| compound | symmetry | system | functional | remark | result |
|---|---|---|---|---|---|
| ordered AlP0.6Sb0.4 | I-4m2 | neutral missing aluminum atom (v(Al)) (site 1 of 3), supercell of 30 atoms | GGA-PBEsol | - | avg. 1NN radial relaxation around the defect (+ outward, − inward) -0.301 angstrom; maximum host-atom displacement Δr_max 0.536 angstrom |
| Ba2NaOsO6 | Fm-3m | neutral Ba vacancy, 30-atom cell | GGA-PBE | doubtful | mean density of states in a window of roughly ±0.4 eV centred on E_F 0.194 states/eV per atom |
| ordered Sn0.125Ge0.875 | Pmm2 | arsenic incorporated on the tin sublattice (As(Sn)), site fraction 1/4 | GGA-PBEsol | doubtful: it includes the strain energy of another functional's geometry | energy of substitution 0.4 eV |
| BaCd2SbBi(11-20) | P3m1 | film 7.4 angstroms in thickness | GGA-PBE | - | surface energy per unit area 0.4 J/m2 |